| Compound | Symmetry | Case | expt. | Method | Remark | Result |
|---|---|---|---|---|---|---|
| ordered Ge₁.₅Si₁.₅N₄ | R3, #146 | +2% equibiaxial strain in (101̄0) | - | HSE06@PBE | - | theoretical smallest direct gap 4.266 eV |
| D8₈ Mn₅Si₃ | - | - | formation enthalpy = -48 kcal/mol (D88, 298 K) | MS2 | doubtful: it includes the strain energy of another functional's geometry | formation energy -0.29 eV per atom |